Calculated properties

Task: estimate the ωB97M-V//ωB97X-D3(BJ) result for the PO2 + OH dissociation channel of the isolated PO2(OH) molecule (remark: not checked against measurements).
Answer: dissociation energy at 0 K 4.54 eV

Q: What does ωB97M-V//ωB97X-D3(BJ) give for the gas-phase dissociation Zn(allyl)Me → Zn(allyl) + CH3 (remark: not checked against measurements)?
A: The dissociation energy at 0 K is 3.07 eV.

Task: estimate the r2SCAN-D4//ωB97X-D3(BJ) result for HCO → CO + H (gas phase) (remark: not checked against measurements).
Answer: dissociation energy at 0 K 0.94 eV

Task: estimate the B2GP-PLYP-D3(BJ)//ωB97X-D3(BJ) result for the gas-phase dissociation GeMe2(iPr) → GeMe(iPr) + CH3 (remark: not checked against measurements).
Answer: dissociation energy at 0 K 2.09 eV

Q: What does B2GP-PLYP-D3(BJ)//ωB97X-D3(BJ) give for the gas-phase dissociation SiCl2(NiPr2) → SiCl2 + NiPr2 (remark: not checked against measurements)?
A: The dissociation energy at 0 K is 2.27 eV.

Q: What does PBE0-D3(BJ)//ωB97X-D3(BJ) give for PtS → Pt + S (gas phase) (remark: not checked against measurements; includes a large, rough spin-orbit shift; a ground state's spin is unsure)?
A: The dissociation energy at 0 K is 4.02 eV.

Task: estimate the r2SCAN-D4//ωB97X-D3(BJ) result for RuCl2(CO)3 → RuCl(CO)3 + Cl (gas phase) (remark: not checked against measurements).
Answer: dissociation energy at 0 K 3.17 eV

Task: estimate the ωB97M-V//ωB97X-D3(BJ) result for the gas-phase dissociation Sc(SiMe3)Cl2 → ScCl2 + SiMe3 (remark: not checked against measurements).
Answer: dissociation energy at 0 K 2.27 eV

Q: What does PBE0-D3(BJ)//ωB97X-D3(BJ) give for GaH → Ga + H (gas phase) (remark: not checked against measurements)?
A: The dissociation energy at 0 K is 2.68 eV.

Task: estimate the ωB97M-V//ωB97X-D3(BJ) result for the gas-phase dissociation Nb(SiH3)Cl4 → NbCl4 + SiH3 (remark: not checked against measurements).
Answer: dissociation energy at 0 K 1.37 eV

Q: What does PBE0-D3(BJ)//ωB97X-D3(BJ) give for the gas-phase dissociation BH(OMe)2 → B(OMe)2 + H (remark: not checked against measurements)?
A: The dissociation energy at 0 K is 4.36 eV.

Task: estimate the PBE0-D3(BJ)//ωB97X-D3(BJ) result for the gas-phase dissociation MoCl(OH) → MoCl + OH (remark: not checked against measurements).
Answer: dissociation energy at 0 K 3.93 eV